Simulation summary

Calculations on the reaction Ru(cymene)(chd)* → Ru(cyclo[C(CH(CH3)2)CHCHC(CH2)CHCH])(chd)* + H* on Ru(0001) precovered with 5.7 CO per nm² (1.59 nm² cell, chd: 1,3-cyclohexadiene, cymene: p-cymene) with RPBE//rev-vdW-DF2 (remark: any barrier to entering the layer is left out) yield an energy of the transition state relative to the gas-phase reactant of 2.61 eV. With RPBE//rev-vdW-DF2, we obtain for the reaction Co(CH2CHCH2)(CO)3* → Co(CO)3* + CH2CHCH2* on Co/Si-terminated CoSi(100) precovered with 15.4 H per nm² (1.56 nm² cell) (remark: DFT didn't follow the whole path) an energy of the transition state relative to the gas-phase reactant of 1.79 eV and an energy of the transition state less that on the clean surface, both relative to the gas of 0.86 eV.